ωB97M-V/C-PCM//B3LYP-D4 run on aqueous oxalic acid attack breaking the W-O bond of WO2(OH)-OWO2OH (WO3 cluster model), extra explicit waters: 3, etchant: 1 M, path: new group binds to the metal first (remark: this method missed its lab check; includes the metal's uptake of water; the metal may hold too few waters; forms with a further bridge, which can be much lower, were left out) finished: Gibbs energy change ΔG for forming the prereaction complex from the separated reactants at 25 °C = -48.3 kJ/mol, Gibbs free energy of the first transition state (W-O bond formation) relative to the separated reactants at 25 °C = -41.3 kJ/mol, Gibbs energy change at 25 °C from the separated reactants to the first intermediate (bond uncleaved, metal bearing a new group other than water) = -68.4 kJ/mol, Gibbs free energy of the second intermediate (bond intact, new non-water ligand on the metal) relative to the separated reactants at 25 °C = -93.7 kJ/mol, ΔG(TS3, W–O cleavage) vs. separated reactants at 25 °C = -47.6 kJ/mol, ΔG of the product complex vs. separated reactants (25 °C) = -71.7 kJ/mol
r2SCAN+rVV10 run on isolated Zn adatom on F-passivated Si(111) with one F per top-layer Si atom (remark: an idealized termination) finished: nearest F neighbor distance in the transition-state geometry of the most favorable hop = 3.14 Å, adatom height at the transition state of the easiest hop, relative to the clean surface's outermost atom = 2.58 Å, Bader charge at the transition state of the lowest-barrier hop = 0.05 e, magnitude of the Hirshfeld atomic spin population N↑ − N↓ of the adatom at the easiest hop's saddle point = 0.00 μ_B
HSE06 hybrid DFT run on ZnSe, Be dopant on a Zn site, atoms exchanged with reservoirs of the pure elements (remark: not checked against measurements) finished: energy of defect formation with the Fermi level at the gap centre = 0.01 eV, defect charge state q (E_F at midgap) = 0.00 e, formation energy in the 0 charge state with the Fermi level at the valence band maximum = 0.01 eV
HSE06 hybrid DFT run on tetragonal BaTiO3 (P4mm, tetragonal), Li dopant on a Ba site, atoms exchanged with reservoirs of the pure elements (remark: the perfect host is probably unstable at 0 K; not checked against measurements) finished: energy of defect formation with the Fermi level at the gap centre = 3.60 eV, defect charge state q (E_F at midgap) = -1 e, formation energy in the +1 charge state with the Fermi level at the valence band maximum = 3.91 eV, formation energy in the -1 charge state with the Fermi level at the valence band maximum = 5.27 eV
HSE06 on r2SCAN geometries run on 3C-SiC (F-43m) with Pb on 3.12% of the Si sites (1.5×10²¹ cm⁻³), periodic array of neutral dopants, at the undoped r2SCAN lattice, no spin-orbit coupling (remark: not checked against measurements) finished: doped-to-undoped conduction band velocity ratio at the filling level for one electron per dopant, corrected for supercell band folding = 0.98, spectral weight retained by the unfolded CB at the energy that one electron per dopant would fill it to = 93 %, contribution of lead orbitals to the conduction band at the hypothetical Fermi surface for one electron per dopant = 2.3 %, host CB weight on the substitution site before doping (at E_F for one electron per dopant) = 2.2 %
DD-r2SCAN run on 4H-SiC (P63mc, hexagonal), interstitial C complexed with a P dopant on a C site, at the k site of the C sublattice, magnetization 1 μB (charge state +2) and 0 μB (charge state +1), metastable geometry in charge state +1 (remark: the pair isn't bound at some charges; such values missed their lab check) finished: photoluminescence linewidth at 0 K for recombination of a conduction-band electron with the defect in charge state +2 = 0.33 eV, photoluminescence linewidth at 0 K for recombination of a valence-band hole with the defect in charge state +1 = 0.45 eV
LAK on r2SCAN geometries run on non-crystalline In-Zn oxide of metal composition In:Zn = 1:5, H on metal at an O vacancy holding two H (charge +2) (remark: such values missed their lab check, which had only other elements; a learned potential made the glass; some sites include a lasting rearrangement of the glass) finished: avg. absolute ²H QCC (C_Q, 6 sites) = 0.049 MHz, ²H nuclear quadrupole coupling constant C_Q (absolute value, minimum over 6 sites) = 0.032 MHz, highest absolute value of C_Q(²H) across 6 sites = 0.058 MHz, 1σ spread in the magnitude of C_Q(²H) across 6 sites = 0.009 MHz
DFT-LDA run on polar orthorhombic (Pca21) Hf0.5Zr0.5O2 with Ge on 3.12% of the cation sites and Ce on 3.12% of the cation sites, stress-free, one quasi-random Hf15Zr15GeCeO64 cell, single domain, axis 1 the long one and 3 along the polarization as counted from fluorite (remark: not checked against measurements) finished: piezo coefficient d33 = -3.2 pm/V, piezo coefficient d31 = -1.5 pm/V, piezo coefficient d32 = -2.3 pm/V, piezo coefficient d15 = -1.8 pm/V, piezo coefficient d24 = 9.1 pm/V, film piezoelectric modulus d33,f under substrate clamping, along c = -4.47 pm/V
HSE06 on r2SCAN+rVV10 geometries run on isolated Al2O3(001) slab of 6 cation layers built from the θ phase (C2/m), clean slab, indexed to a 11.8 × 2.9 × 5.6 Å bulk cell (remark: not checked against measurements) finished: surface energy (mean of both faces) = 1.89 J/m2, energy referenced to corundum-structured α (R-3c) bulk = 381.7 meV per cation
LAK on r2SCAN geometries run on non-crystalline In-Zn oxide of metal composition In:Zn = 2:1, O atom (bonded to 3 In; to 4 In without the defect; 2.00 Å from the defect) at an O vacancy (charge +2; the missing O was bonded to 3 In; nearest metals In at 2.0 Å, In at 2.0 Å, In at 2.2 Å, In at 3.4 Å and In at 3.4 Å) (remark: such values missed their lab check; a learned potential made the glass) finished: nuclear quadrupole coupling constant C_Q of ¹⁷O = 4.07 MHz
r2SCAN on HSE06 geometries run on HfSiO4 (I41/amd), Ge on Hf's site, charge +1, spin 1/2, about C1 symmetry, nucleus: Hf with 8 O at 2.06 to 2.37 Å, 2.16 Å from the atom with the most spin finished: Voronoi atomic spin population ρ = -0.011 electrons
r2SCAN+rVV10 run on a free-standing (110) film of 6 cation layers cut from rutile (P42/mnm) TiO2, 2×1 cell, bare, doped with 1 N for O and 1 F for O per 38 Å² cell, dopants in the outermost cation layer (remark: not checked against measurements) finished: E_sol(N), HF and NH3 consumed, H2O released = 1.116 eV per N, E_vac offset change vs. undoped film (dopant-side face − far face) = -0.30 eV
r2SCAN ΔSCF on r2SCAN+rVV10 geometries run on bare C54-TiSi2(001), surface Ti atom (bonded to H and 7 Si, and to C of the adsorbate; level with the adsorbate-free surface's top heavy atom) beside intact adsorbed SiH3(NiPr2), coverage 0.64 per nm² (remark: its lab check passed, but had no case like this; the thin slab distorts; the surface is metastable, as it has a lower form; its calibration, in a metal, may not carry over; a bond of the surface opens) finished: Ti 2p3/2 core-level binding energy (CLBE, Fermi-level reference, aligned to one measured peak) = 453.90 eV
ωB97M-V//ωB97X-D3(BJ) run on the gas-phase protolysis ReF6 + HI → ReF5I + HF finished: Eckart transmission coefficient for the highest-energy transition state at 100 °C = 1.9, Eckart transmission coefficient for the highest-energy transition state at 200 °C = 1.5, Eckart transmission coefficient for the highest-energy transition state at 300 °C = 1.3, Eckart transmission coefficient for the highest-energy transition state at 400 °C = 1.2
HSE06 on r2SCAN geometries run on GaAlAs2 (P-4m2) with Mg on 6.25% of the Ga sites (6.8×10²⁰ cm⁻³), ordered alloy, periodic array of neutral dopants, at the undoped r2SCAN lattice, no spin-orbit coupling (remark: not checked against measurements) finished: Fermi level penetration into the valence band (rigid bands of the pure host, same hole density) = 0.188 eV, rigid-band DOS at E_F of the host at the same p-type carrier concentration = 5.7e+21 per eV per cm³
r2SCAN on HSE06 geometries run on baddeleyite-type HfO2, La dopant on a Hf site complexed with a F dopant on an O site, charge -1, spin 1/2, on the O site with 3 Hf at a mean 2.08 Å, about C1 symmetry, nucleus: Hf with 7 O at 2.05 to 2.23 Å, 3.54 Å from the atom with the most spin (remark: hardly checked against measurements for such a metal; this charge is never the stable one; the orbital term is left out, and may be large; the isotropic part lacks core polarization) finished: ¹⁷⁷Hf Fermi contact hyperfine interaction = 10.8 MHz, ¹⁷⁷Hf dipolar HFC A_dip (A∥ = A_iso + 2A_dip) = -0.36 MHz
HSE06 (relaxed in HSE06) run on substitutional chlorine impurity (Cl_O) in amorphous In-Ga-Zn-O of composition In:Ga:Zn = 1:4:1, mean over sites, Fermi level at the conduction band minimum, against ½Cl2 and ½O2 (remark: a learned potential made the glass; not checked against measurements) finished: ΔE_f (charge +1) = 2.37 eV
PBEsol on rescaled r2SCAN geometries run on Cu (Fm-3m, cubic), Zn-F complex formed by replacing two Cu atoms with one Zn and one F, 108 sites, pair separation 3.94 Å, site-to-site distance 3.57 Å, zero shared host neighbours (remark: the same calculation in r2SCAN missed its lab check on indium's pairs in Cu and Ag) finished: binding energy (positive for attraction) = 0.006 eV
HSE06 hybrid DFT run on cubic BN, H in an interstitial position complexed with a C dopant on a N site, charge -1, spin 1/2, about Cs symmetry, nucleus: N with 4 B at 1.55 to 1.56 Å, 3.61 Å from the atom with the most spin, mean of 2 alike (remark: this charge is never the stable one) finished: p contribution to the site's PAW-sphere spin magnetisation = 0.006 electrons
transition-state theory on HSE06-D3(BJ)//r2SCAN+rVV10 run on (101) surface of α-cristobalite SiO2 with 4.9 Q³ silanols per nm², reaction Y-O-H* + ZnEt2 → Y-O-ZnEt* + C2H6 (next cycle's ligand exchange; following O-H* + YCp3 → O-Y(C5H5)2* + CpH and then O-Y(C5H5)2* + H2O → O-Y(C5H5)(OH)* + CpH and then O-Y(C5H5)(OH)* + H2O → O-Y(OH)2* + CpH; the grafted Y is bonded to three O and one OH of the surface), cell area 1.63 nm² (remark: r2SCAN+rVV10 missed its lab check on barriers; a surface group had already gained or lost an atom, unlike in the equation; the reference surface relaxed to a lower form; the starting fragment isn't quite the equation's) finished: lg(r/s⁻¹) per vacant site for reaction from the gas phase at 100 °C and 1 Torr = -3.8, lg(r/s⁻¹) per vacant site for reaction from the gas phase at 200 °C and 1 Torr = -2.9, lg(r/s⁻¹) per vacant site for reaction from the gas phase at 300 °C and 1 Torr = -2.3, lg(r/s⁻¹) per vacant site for reaction from the gas phase at 400 °C and 1 Torr = -1.9, log10 of the rate constant (s⁻¹) for reaction from the adsorbed state at 100 °C = -3.3, log10 of the rate constant (s⁻¹) for reaction from the adsorbed state at 200 °C = 0.3
rev-vdW-DF2 run on surface reaction RuO4* → RuO3* + O* on CsCl-type RuSi (110), Ru/Si-terminated, carrying 4.1 I per nm² beforehand, supercell area of 0.97 nm² (remark: this method missed its lab check on clean surfaces' barriers; the surface itself rearranges; the layer rearranges into a higher form than its reference, and a lower one may exist; an earlier saddle may be higher) finished: intrinsic activation energy of the surface step, from the adsorbed reactant = 0.04 eV, transition-state energy referenced to the vapour-phase reactant = -3.65 eV, TS energy shift, covered minus clean surface, gas-referenced = 0.20 eV
harmonic transition-state theory on RPBE//rev-vdW-DF2 run on the reaction CH2OH* → CHOH* + H* on Mo/Si-terminated tetragonal MoSi2(110) finished: log10 of the forward rate coefficient in s⁻¹ at 200 °C = 7.5, log10 of the forward rate coefficient in s⁻¹ at 300 °C = 8.6, log10 of the forward rate coefficient in s⁻¹ at 400 °C = 9.4, common logarithm of the rate constant of the back reaction in s⁻¹ per site, at 300 °C and unit coverages = 10.0
rev-vdW-DF2 run on O diffusing outward at the Pd(111) surface, 6 O* per cell, areal density 10.1 nm⁻², weakest-binding O emerging from its minimum-energy site ≤ 2.15 Å deep to its minimum-energy surface site, other O* staying adsorbed (remark: not checked against measurements; a host atom moved far off its site; metastable, as a structure with a displaced host atom lies lower; the highest saddle may be that of a move along the surface; the saddle leads to a state with another adatom moved) finished: overall energy barrier without zero-point correction = 0.76 eV
PBEsol on HSE06 geometries run on ordered Hf0.5Zr0.5O2 (Pc, monoclinic), Co dopant on a Hf site, polar orthorhombic phase, Hf and Zr in alternate (001) planes, charge -1, spin 2, about C1 symmetry, nucleus: O with 2 Zr at 2.00 to 2.13 Å and 1 Co at 2.01 Å, 2.01 Å from the atom with the most spin finished: a_iso(¹⁷O) = -13.9 MHz, ¹⁷O anisotropic HFCC A_aniso (A∥ = A_iso + 2A_aniso) = -5.10 MHz, ¹⁷O NQCC = -2.86 MHz, Voronoi atomic spin population ρ = 0.137 electrons